DFT results

compound, symmetry, system, functional, remark, result
tilasite (CaMgAsO4F), -, at a pressure of 4 GPa, GGA-PBEsol, -, static permittivity 10.8
PdNiBr6, R-3, -, GGA-PBEsol, not the ground state, net moment 0.13 μB per atom